Computed values

Compound & Symmetry & Case & Functional & Remark & Longitudinal wave velocity of the polycrystalline aggregate [km s⁻¹] & Transverse sound velocity vt of the polycrystalline aggregate [km s⁻¹] & θD from the mean sound velocity [K] & experiment \\
\hline
MoMnIrGe & F-43m & - & SevenNet-l3i5 (machine-learned potential) & - & 4.448 & 1.446 & 202.6 & - \\
VF3 & Pm-3m & - & MACE-MPA-0 (machine-learned potential) & - & 8.032 & 4.203 & 564.2 & - \\
cubic Laves phase LaIr2 & - & - & CHGNet 0.3.0 (machine-learned potential) & - & 3.648 & 1.278 & 160.7 & - \\
Ag7Cu & Fm-3m & - & EAM (force field) & - & 3.934 & 1.846 & 242.7 & - \\
Mn2FePtNi8 & Cm & - & DFT (PBEsol) & - & 5.922 & 3.255 & 482.4 & - \\
Ti15Ru & Pm-3m & - & PET-OMat-S (machine-learned potential) & - & 5.342 & 2.497 & 325.5 & - \\
Rb3TcH6 & Fm-3m & - & AM05 & - & 3.417 & 1.981 & 251.3 & - \\
CsLaTa2O6 & Fm-3m & - & MACE-MPA-0 (machine-learned potential) & - & 5.484 & 2.695 & 375.7 & - \\
MnIrCoAl & P4/nmm & - & DFT (PBEsol) & - & 5.659 & 2.967 & 425.9 & - \\
Pd5Ni7 & Cmmm & on the lattice of Co5Ni7 & r2SCAN meta-GGA & - & 7.018 & 3.222 & 492.3 & - \\
Ir7In & Fm-3m & - & r2SCAN meta-GGA & - & 5.243 & 2.950 & 398.6 & - \\
Fe2Au5Si & Pbam & - & r2SCAN meta-GGA & not the ground state & 3.410 & 1.280 & 171.3 & - \\
Ti3MnPt12 & Im-3m & on the lattice of MnCr3Pt12 & MACE-MPA-0 (machine-learned potential) & - & 4.894 & 2.559 & 344.8 & - \\
CrPS2 & C2/m & - & DFT (PBEsol) & doubtful: it relaxed to a cell whose proportions differ from the given one's by over 8% & 5.501 & 2.764 & 356.8 & - \\
rock-salt InP & - & at 1 GPa & MACE-MPA-0 (machine-learned potential) & - & 4.873 & 2.557 & 309.3 & InP (zincblende, F-43m) at ambient pressure: longitudinal speed of sound = 5.13 km/s (300 K), transverse speed of sound = 3.1 km/s (300 K), Debye temperature = 321 K (0 K) \\
LiVOsSn & F-43m & - & PET-OMAD-S (machine-learned potential) & - & 4.662 & 2.095 & 288.1 & - \\
La2GaTe & R-3m & - & r2SCAN meta-GGA & - & 3.691 & 1.923 & 199.7 & - \\
purple plague (AuAl2) & Fm-3m & - & PET-OMAD-S (machine-learned potential) & - & 4.414 & 2.171 & 276.7 & Debye temperature = 297 K (CaF2 type, calorimetric, from 1.4-4.2 K heat capacity, low-temperature calorimetry) \\
HfNbMnFe & F-43m & - & PET-OMat-S (machine-learned potential) & - & 5.271 & 2.748 & 371.9 & - \\
MnPt2Co & I4/mmm & - & DFT (PBEsol) & not the ground state & 4.668 & 2.591 & 362.4 & - \\
MgCo6GaC2 & Fm-3m & - & PET-OMat-S (machine-learned potential) & - & 6.832 & 3.771 & 570.9 & - \\
CaYCu4 & F-43m & - & PET-MAD-S 1.6 (machine-learned potential) & - & 4.048 & 1.741 & 228.4 & - \\
TiFeCo4 & F-43m & - & MACE-MPA-0 (machine-learned potential) & - & 6.313 & 3.087 & 448.3 & - \\
Zn6SSe2Te3 & Amm2 & - & DFT (PBEsol) & - & 4.144 & 2.210 & 253.2 & - \\
B1 ScP & - & - & MACE-MPA-0 (machine-learned potential) & - & 7.710 & 4.683 & 580.0 & - \\
WPt7 & Fm-3m & - & MACE-MPA-0 (machine-learned potential) & - & 4.319 & 1.988 & 266.6 & - \\
TiMnAu6 & C2/m & - & r2SCAN meta-GGA & - & 3.585 & 1.558 & 203.9 & - \\
FeIr3 & Pm-3m & - & PET-OMat-S (machine-learned potential) & - & 4.383 & 2.913 & 394.3 & - \\
GaMnIr2 & P4/mmm & - & r2SCAN meta-GGA & - & 4.851 & 2.422 & 336.8 & - \\
Ba3GeO5 & P-43m & - & MACE-MPA-0 (machine-learned potential) & - & 4.394 & 2.175 & 267.7 & - \\
LuGaO3 & Pm-3m & - & MACE-MPA-0 (machine-learned potential) & - & 5.979 & 3.196 & 478.4 & - \\
SrCrO2 & P4/mmm & on the lattice of SrCuO2 & DFT (PBEsol) & - & 6.347 & 3.620 & 508.8 & - \\